First-principles data

DFT (r2SCAN) predicts that missing O atom with F added, near the boundary of amorphous La2O3 on amorphous SiO2 (in the amorphous La2O3, 1.8 Å away from interface 1) (remark: one site in one model; the glass itself may hold the carrier; a lower electronic state wasn't relaxed; includes a wider rearrangement of the stack; the same calculation in HSE06 missed its lab check) has an E_t − E_v (+1/-1), a-La2O3 of 3.56 eV.